| Compound | Space group | System | Method | Result |
|---|---|---|---|---|
| Bi | C2/m | - | DFT-PBEsol | density of states within about 0.4 eV of the Fermi level 0.541 states/eV per atom |
| TiTaSiGe | Pmmm | +2.25% biaxial strain in the (001) plane, other dimensions held | DFT-PBEsol | theoretical band gap 0.00 eV |
| InGa3Al2N6 | Cm | +2% uniaxial strain along [100], other dimensions held | DFT-PBEsol | mean distance to the nearest neighbour 1.943 Å; shortest distance from In to its first shell of neighbours 2.097 Å; longest distance from In to its first shell of neighbours 2.150 Å |
| Al2NP | P-4m2 | on the lattice of Ga2NP | MACE-MPA-0 (machine-learned potential) | shear modulus (Hill average) 46.92 GPa; Young's modulus (Hill average) 118.6 GPa; elastic constant C11 126.7 GPa; elastic constant C12 40.48 GPa; elastic constant C13 72.70 GPa; elastic constant C33 141.1 GPa |